DFT results

FeV2Si2 in P4/mbm, tetragonal / PET-OMat-S (machine-learned potential) (remark: doubtful: it relaxed to a cell whose proportions differ from the given one's by over 8%) / elastic constant C44 138.2 GPa / Poisson's ratio (Hill average) 0.273 / longitudinal speed of sound in a polycrystal 7.542 km/s / transverse speed of sound in a polycrystal 4.218 km/s / elastic Debye temperature 599.3 K
VIrGe in P-42m, tetragonal / PET-OMat-S (machine-learned potential) / elastic constant C44 63.26 GPa / Poisson's ratio (Hill average) 0.352 / longitudinal speed of sound in a polycrystal 4.986 km/s / transverse speed of sound in a polycrystal 2.381 km/s / elastic Debye temperature 311.0 K
RhNi3Ag4 in R3m / DFT (PBEsol) / magnetic moment 0.2 μB/atom
Mg2IrRhZn4 in Amm2, orthorhombic / PET-OMAD-S (machine-learned potential) / lowest optical phonon at the zone centre (negative if imaginary) 56.33 cm⁻¹
VCuGa2 in P4/mmm, tetragonal / optB88-vdW / elastic Debye temperature 417.9 K
ZrTaSTe3 in P3m1, trigonal, (0001) in-plane biaxial strain of -1.5% / r2SCAN+D3(BJ) / strain normal to the (0001) plane 1.032 %
TiCo2IrSi5 in P3m1, trigonal, (0001) in-plane biaxial strain of +1% / rSCAN / density of states within about 0.2 eV of the Fermi level 0.487 states/eV per atom
Pd2AuMg in P42/mmc, +0.5% uniaxial strain along [110] / r2SCAN meta-GGA / volume 16 Å³/atom